Simulation summary

| formula | space group | functional | result |
|---|---|---|---|
| LiNbS2 (lithium niobium sulfide) | #187 | PET-OMat-S (machine-learned potential) | elastic constant C44 4.63 GPa; Poisson's ratio (Hill average) 0.367 |
| BaCa2Cu2Al2 intermetallic | #166 | r2SCAN meta-GGA | density of states within about 0.2 eV of the Fermi level 0.684 states/eV per atom |